Calculated properties

ScAuTe2 [#14] by r²SCAN+rVV10 => volume per atom 28.4 Å³ per atom
Ruddlesden-Popper ZrSr2O4 [#139] by r²SCAN with spin–orbit coupling => valence-band spin splitting Δv 0.00 meV, spin-splitting parameter α of the valence band 0.00 eV Å, spin splitting ΔCB 0.00 meV, spin-splitting parameter α of the conduction band 0.00 eV Å
CuSbAsO6 [C2/c] by r²SCAN shifted to the HSE06 gap => long-wavelength limit of the optical refractive index n∞ 1.96, clamped-ion dielectric permittivity ε(∞) 3.83, refractive index n (λ = 589 nm) 2.00, birefringence in the long-wavelength limit 0.057, 589 nm birefringence 0.062, Abbe value 28
Al2ZnSc [#40] by r²SCAN => real part of the dielectric function at 633 nm -2.1, imaginary part of the dielectric function at 633 nm 27
ZnPd2Mg4 [#123] by r²SCAN => volume per atom 18.1 Å³ per atom
Ag3Cu2Pd7 [#69] by r²SCAN => density of states at the Fermi level 0.51 per eV per atom
IrRhMoNb [#47] by r²SCAN => Nb 4d electron count per atom (filled states) 4.1, mean energy of the filled niobium 4d states measured from the Fermi level -2.74 eV, Mo 4d electron count per atom (filled states) 5.2, mean energy of the filled molybdenum 4d states measured from the Fermi level -2.55 eV, Rh 4d electron count per atom (filled states) 8.2, mean energy of the filled rhodium 4d states measured from the Fermi level -3.00 eV
TiBaTe3 [#194] by r²SCAN+rVV10 => volume-normalised absorption cross-section of a small spherical particle in water over 400–700 nm 15 μm²/μm³, volume-normalised absorption cross-section of a small spherical particle in water over 700–1350 nm 8.0 μm²/μm³
Rh3NbTa2 [#51] by r²SCAN => Fermi-level density of states g(EF) in the presence of SOC 0.77 per eV per atom, atomisation energy per atom including spin-orbit effects 6.67 eV/atom
CeMgCl6 [C2/m] by r²SCAN+rVV10 => average Bader charge of Ce 2.22 e, average Bader charge of Mg 1.74 e, average Bader charge of Cl -0.66 e
AcTlRb2F8 [#10] by HSE06 => computed minimum vertical gap between the valence and conduction bands 5.19 eV, computed SOC-corrected band gap 5.08 eV, computed minimum direct band gap with spin-orbit coupling 5.18 eV
Cr2BiSbO8 [#65] by r²SCAN+U => Sb 5s electron count per atom (filled states) 0.7, band center ε_5s − E_VBM of occupied Sb states -8.98 eV, Sb 5p electron count per atom (filled states) 1.0, band center ε_5p − E_VBM of occupied Sb states -5.70 eV, O 2p electron count per atom (filled states) 5.0, band center ε_2p − E_VBM of occupied O states -3.46 eV
Sc8C2O [#12] by r²SCAN => elastic stiffness C44 44.3 GPa, elastic stiffness C55 44.3 GPa, elastic stiffness C66 55.7 GPa, elastic stiffness C15 2.9 GPa, elastic stiffness C25 -17.0 GPa, elastic stiffness C35 -9.6 GPa
PtPd4Ni [#12] by r²SCAN => nearest-neighbour bond length d(Ni–Pd) 2.65 Å, nearest-neighbour bond length d(Pd–Pt) 2.71 Å
PaSc2Co2 [Immm] by r²SCAN => unscreened plasma energy of the conduction electrons 3.74 eV, smallest principal value of unscreened ħω_p 1.85 eV, energy of the lowest-lying plasmon 15.70 eV, solar absorptance of an opaque sample 43 %, visible light transmittance of a 10 nm film 15 %, width of the hyperbolic region 0.00 eV
MoW3 [#123] by r²SCAN => density of states at the Fermi level 0.48 per eV per atom
Ca3Tl5Cl12 [#189] by r²SCAN+rVV10 => width of the hyperbolic region 0.00 eV, absorptive part ε2 of the interband dielectric function averaged from 800 to 2500 nm 0.84
WPd9Zn2 [P4/mmm] by r²SCAN => partial DOS of W 5d states at EF per eV and W atom 0.82, partial DOS of Pd 4d states at EF per eV and Pd atom 0.54, partial DOS of Zn 3d states at EF per eV and Zn atom 0.010
KSr2BiF8 [I4/mmm] by r²SCAN => formation energy -3.51 eV/atom
C4H10Hg2O6P2 [#14] by r²SCAN+rVV10 => Hg 5d electron count per atom (filled states) 9.9, band center ε_5d − E_VBM of occupied Hg states -4.69 eV, H 1s electron count per atom (filled states) 0.7, band center ε_1s − E_VBM of occupied H states -5.09 eV, C 2p electron count per atom (filled states) 3.2, band center ε_2p − E_VBM of occupied C states -4.24 eV
CrBaCsO4 [#11] by r²SCAN+U shifted to the HSE06 gap => long-wavelength limit of the optical refractive index n∞ 1.77, clamped-ion dielectric permittivity ε(∞) 3.12, refractive index n (λ = 589 nm) 1.80, birefringence in the long-wavelength limit 0.040, 589 nm birefringence 0.039, E_onset (direct absorption, α = 1/μm) 2.66 eV
NiGe4 [#139] by r²SCAN => real part of the dielectric function at 633 nm -9.4, imaginary part of the dielectric function at 633 nm 29
Y3PdPt8 [R3m] by r²SCAN => ε″ (interband, 0.5 eV) 75, ε″ (interband, 0.75 eV) 59, ε″ (interband, 1 eV) 36, ε″ (interband, 1.25 eV) 35, ε″ (interband, 1.5 eV) 24, ε″ (interband, 2 eV) 25
Sc3AgCs2F12 [#166] by r²SCAN => ab-plane effective electron mass 0.78 mₑ, electron mass parallel to the c-axis 0.67 mₑ
SnKS4 [#14] by r²SCAN+rVV10 => band center ε_3p − E_VBM of occupied S states -2.80 eV
Al6Cu4Ca [#187] by r²SCAN => CIELAB lightness L* 84, CIELAB a* 2, color parameter b* 0.00, chroma in the CIE L*a*b* colour space 2
Cu11As3 [#38] by r²SCAN => average Bader charge of Cu 0.12 e, average Bader charge of As -0.45 e
Ga3FeLa4O12 [#2] by HSE06 => largest unsigned sphere-projected magnetic moment among iron sites 4.02 μ_B
Ga3Ir2La2 [#12] by r²SCAN => Drude plasma energy ħΩ_p 4.05 eV, rms electron group velocity at EF 4.90 ×10⁵ m/s, resistivity–mean free path product (ρλ) 15.7 ×10⁻¹⁶ Ω m², lowest plasma frequency ωp 3.17 eV, largest intraband plasma frequency 4.61 eV, ρλ along the most favorable axis 12.9 ×10⁻¹⁶ Ω m²
USrCsBr6 [#163] by r²SCAN+U => hull distance 31 meV per atom, ρ 3.79 g/cc
Sn3AsO4F3 [#146] by r²SCAN => average atomic basin volume of tin from Bader analysis 27.4 Å³, average atomic basin volume of arsenic from Bader analysis 7.6 Å³, average atomic basin volume of oxygen from Bader analysis 16.3 Å³, average atomic basin volume of fluorine from Bader analysis 15.8 Å³
Np2PdBaS4 [#63] by r²SCAN => computed energy gap 0.13 eV